When Zr diffusion along the coincident-site Rh(111)/Al2O3(0001) heterointerface (Al-terminated α-Al2O3) (domain-matched at 3:1 surface unit cells, 30° twist, Al2O3 carrying strains of -2.2% and -2.2%) is calculated with GGA-PBEsol (remark: the same calculation in r2SCAN missed its lab check; an idealized interface; the cell's two interfaces act on each other across the thin layer), the excess energy of Zr on a substitutional site over the most favorable Zr configuration there is 0.00 eV.